{"compound": "TaZrSe4", "space_group": "No. 10", "method": "PBEsol", "density of states within about 0.2 eV of the Fermi energy [states/eV per atom]": 0.366}
{"compound": "ordered W0.5Mo0.5N", "space_group": "No. 164", "system": "under biaxial strain of -1% in the (0001) plane", "method": "PBE", "density of states within about 0.2 eV of the Fermi energy [states/eV per atom]": 0.450, "mean carrier speed at the Fermi energy [10⁵ m/s]": 7.253, "energy relative to the unstrained structure [meV per atom]": 4.380, "⟨σ_∥⟩ (tension positive) [GPa]": -6.906}
{"compound": "FeMnPtNi", "space_group": "No. 47", "method": "PBEsol", "remark": "not the ground state", "density of states within about 0.2 eV of the Fermi energy [states/eV per atom]": 1.153, "mean carrier speed at the Fermi energy [10⁵ m/s]": 2.820, "spin polarization near E_F [%]": 28.67, "largest atomic spin magnetic moment [μB]": 2.553}
{"compound": "VZrCN", "space_group": "No. 156", "system": "cell parameters taken from VNbCN", "method": "RPBE", "density of states within about 0.2 eV of the Fermi energy [states/eV per atom]": 0.758, "mean carrier speed at the Fermi energy [10⁵ m/s]": 2.469}
{"compound": "PtPdTe2Se2", "space_group": "No. 6", "system": "-1.2% axial strain in the [010] direction", "method": "LAK", "density of states within about 0.2 eV of the Fermi energy [states/eV per atom]": 0.372}
{"compound": "Ni3Fe", "space_group": "No. 59", "system": "applied [100]–[001] shear of +3%", "method": "PBEsol", "density of states within about 0.2 eV of the Fermi energy [states/eV per atom]": 0.862, "spin polarization near E_F [%]": -62.76, "largest atomic spin magnetic moment [μB]": 2.712, "energy relative to the unstrained structure [meV per atom]": 2.387, "tangential stress [GPa]": 2.405, "experiment": "unstrained Ni3Fe (phase not stated): ordered moment 2.91 μB (for Fe)"}
{"compound": "Ni4N (tetranickel nitride)", "space_group": "No. 215", "system": "under biaxial strain of -1% in the (001) plane", "method": "PBE", "density of states within about 0.2 eV of the Fermi energy [states/eV per atom]": 0.939, "energy relative to the unstrained structure [meV per atom]": 0.123, "⟨σ_∥⟩ (tension positive) [GPa]": -0.237}
{"compound": "NiAl (nickel monoaluminide)", "space_group": "No. 12", "system": "(010) biaxial strain, ε_∥ = +2%, ε_⊥ = 0", "method": "PBEsol", "density of states within about 0.2 eV of the Fermi energy [states/eV per atom]": 0.536, "energy relative to the unstrained structure [meV per atom]": 10.12, "⟨σ_∥⟩ (tension positive) [GPa]": 6.455}
{"compound": "Mn2Pt3Ni3", "space_group": "No. 47", "method": "PBE", "density of states within about 0.2 eV of the Fermi energy [states/eV per atom]": 0.926, "spin polarization near E_F [%]": 15.20, "largest atomic spin magnetic moment [μB]": 3.376}
{"compound": "ScAg2", "space_group": "No. 139", "method": "PBE", "density of states within about 0.2 eV of the Fermi energy [states/eV per atom]": 0.414, "mean carrier speed at the Fermi energy [10⁵ m/s]": 5.064}
{"compound": "Hf2TiMoSi4", "space_group": "No. 6", "method": "r²SCAN", "density of states within about 0.2 eV of the Fermi energy [states/eV per atom]": 0.462}
{"compound": "ZrTiMo2Si4", "space_group": "No. 25", "method": "LDA", "density of states within about 0.2 eV of the Fermi energy [states/eV per atom]": 0.614}
{"compound": "Ge5Si2C3", "space_group": "No. 8", "system": "at a pressure of 4 GPa", "method": "LAK", "density of states within about 0.2 eV of the Fermi energy [states/eV per atom]": 0.215}
{"compound": "SnSi3C2Ge2", "space_group": "Cm", "method": "PBEsol", "density of states within about 0.2 eV of the Fermi energy [states/eV per atom]": 0.245}
{"compound": "Ba2RuSnO6", "space_group": "No. 123", "system": "under biaxial strain of +1% in the (001) plane", "method": "PBEsol", "density of states within about 0.2 eV of the Fermi energy [states/eV per atom]": 0.375, "energy relative to the unstrained structure [meV per atom]": 2.238, "⟨σ_∥⟩ (tension positive) [GPa]": 2.559}
{"compound": "ZrMoS4", "space_group": "No. 187", "method": "vdW-DF2", "remark": "doubtful", "density of states within about 0.2 eV of the Fermi energy [states/eV per atom]": 0.171}
{"compound": "GeSc2S2Te2", "space_group": "No. 160", "method": "r²SCAN+rVV10", "density of states within about 0.2 eV of the Fermi energy [states/eV per atom]": 0.827}
{"compound": "NbMoN2", "space_group": "No. 166", "method": "PBEsol", "density of states within about 0.2 eV of the Fermi energy [states/eV per atom]": 0.632, "mean carrier speed at the Fermi energy [10⁵ m/s]": 5.690}
{"compound": "FeCoPtNi", "space_group": "No. 47", "system": "under biaxial strain of -1% in the (001) plane", "method": "PBE", "density of states within about 0.2 eV of the Fermi energy [states/eV per atom]": 0.680, "spin polarization near E_F [%]": -45.38, "largest atomic spin magnetic moment [μB]": 2.893, "energy relative to the unstrained structure [meV per atom]": 2.580, "⟨σ_∥⟩ (tension positive) [GPa]": -3.269}
{"compound": "TiN (titanium nitride)", "system": "+1.6% [111] uniaxial strain, lateral dimensions fixed", "method": "PBEsol", "density of states within about 0.2 eV of the Fermi energy [states/eV per atom]": 0.415, "mean carrier speed at the Fermi energy [10⁵ m/s]": 7.120, "energy relative to the unstrained structure [meV per atom]": 3.626, "applied uniaxial stress (σ > 0 for tension) [GPa]": 8.209}
{"compound": "ordered Sn0.5Ge0.5", "space_group": "No. 186", "system": "+2.4% [0001] uniaxial strain, lateral dimensions fixed", "method": "PW91", "density of states within about 0.2 eV of the Fermi energy [states/eV per atom]": 0.058, "energy relative to the unstrained structure [meV per atom]": 5.346, "applied uniaxial stress (σ > 0 for tension) [GPa]": 2.342}
{"compound": "HfN (hafnium nitride)", "space_group": "No. 194", "method": "revPBE", "density of states within about 0.2 eV of the Fermi energy [states/eV per atom]": 0.371}
{"compound": "Sr4Bi2PN", "space_group": "No. 38", "method": "PBEsol", "remark": "doubtful", "density of states within about 0.2 eV of the Fermi energy [states/eV per atom]": 0.308}
{"compound": "TiTaC2", "space_group": "No. 186", "method": "SCAN", "density of states within about 0.2 eV of the Fermi energy [states/eV per atom]": 0.413}